First-principles data

LiPd2Be (Fm-3m), neutral Pd vacancy by r²SCAN with the RPA's correction → energy of a vacancy of Pd with the RPA's correction 1.93 eV
Pd3Hg (I4/mmm), neutral Pd-site vacancy by r²SCAN with the RPA's correction → energy of a vacancy of Pd with the RPA's correction 1.25 eV
Pd2Cu (I4/mmm), neutral Pd-site vacancy by r²SCAN with the RPA's correction → energy of a vacancy of Pd with the RPA's correction 1.63 eV